HISS gives the (100) face of orthorhombic GaAlBAs₃ in Imm2 (3.8 Å thin film) a computed lowest direct band-gap energy E_dir of 2.342 eV.

HSE06+D3(BJ) predicts that orthorhombic LaAt₃ in Cmcm has a computed lowest direct band-gap energy E_dir of 2.403 eV and a hole effective mass mh* harmonically averaged over directions of 0.441 mₑ.